Calculated properties

an optimally tuned hybrid (PBE-based) predicts that ZnBa<sub>2</sub>O<sub>3</sub> (C2/c) has a tuned SR EXX fraction of 23.7 % and a spread of the Wannier function used for tuning of 1.58 Å². RPBE predicts that a (122) slab of Mo<sub>3</sub>Ti<sub>3</sub>B<sub>4</sub> (Amm2) has a RPBE adsorption energy of O of -2.176 eV. DFT (r2SCAN) predicts that a (211) slab of TaTi<sub>2</sub>Si<sub>2</sub> (P4/mbm) has a work function φ of 4.2 eV. DFT (r2SCAN) gives a (110) slab of Ga<sub>6</sub>Ba<sub>5</sub>O<sub>14</sub> (Cmc2<sub>1</sub>) a surface formation energy of 0.8 J/m^2. DFT (r2SCAN) predicts that a (201) slab of Zr<sub>4</sub>ON<sub>3</sub> (Cmmm) has a surface formation energy of 1.5 J/m^2. r2SCAN+U predicts that Ba2Ti13O22 (Cc) has a largest atomic magnetic moment of 0.66 Bohr magnetons and a J<sub>s</sub> of 0.00 T. hybrid DFT (HSE06) gives ZnMgO<sub>2</sub> (Pmc2<sub>1</sub>) a calculated E<sub>gap</sub> of 3.9 eV. When Mg0.5Zn0.5O (alloy) is measured, the band gap is 4.5 eV (film, metastable solid solution). DFT (r2SCAN) predicts that Al<sub>2</sub>YSi<sub>2</sub> (P-3m1) has a net magnetic moment μ of 0.0 μB/atom.